DFT results

When Ti at the Hf position complexed with Zr at the Hf position (Ti_Hf–Zr_Hf) in monoclinic hafnium oxide in P2₁/c, #14 (charge -1, spin 1/2, about C1 symmetry, nucleus: Zr with 7 O at 2.03 to 2.29 Å, part of the defect, 3.85 Å from the atom with the most spin) is calculated with DD-PBE0 on HSE06 geometries, the local spin population from Voronoi analysis is 0.004 electrons.
We ran r2SCAN+rVV10 on the reaction O-H* + AlMe3 → O-AlMe2* + CH4 (first ligand exchange) on α-quartz SiO₂(10-10) (7.6 vicinal silanols nm⁻²) (1.31 nm² surface cell) and found that its ZPE contribution to the surface reaction barrier Ea, referenced to the adsorbed reactant is -0.09 eV, its ZPE(TS) − ZPE(separated reactants) is -0.04 eV, its ZPE correction to the adsorption energy of the unreacted adsorbed state is 0.06 eV and its change in zero-point energy from the separated reactants to the separated products is 0.04 eV.